First-principles data

## reaction MoH2(Cp)* → MoH(Cp)* + H* on Mo(321)
harmonic transition-state theory on rev-vdW-DF2 results
remark: this method missed its lab check on barriers
base-10 logarithm of the forward reaction rate constant in s⁻¹ at 200 °C: 10.7
base-10 logarithm of the forward reaction rate constant in s⁻¹ at 300 °C: 11.1
base-10 logarithm of the forward reaction rate constant in s⁻¹ at 400 °C: 11.5
log10 of the site-normalized backward rate constant in s⁻¹ at unit coverages, 300 °C: 9.6

## reaction Rh(EtCp)(cod)* → Rh(cod)* + (EtCp)* on Rh(111) precovered with 10.2 H per nm², 1.57 nm² cell, cod: 1,5-cyclooctadiene
harmonic transition-state theory on RPBE//rev-vdW-DF2 results
remark: the path may rise further; only an estimate, as no saddle converged; may be too fast, as any rise to the separated fragments isn't counted; the reactant is unbound in this method, so this means little
base-10 logarithm of the forward reaction rate constant in s⁻¹ at 200 °C: 5.3
base-10 logarithm of the forward reaction rate constant in s⁻¹ at 300 °C: 6.5
base-10 logarithm of the forward reaction rate constant in s⁻¹ at 400 °C: 7.3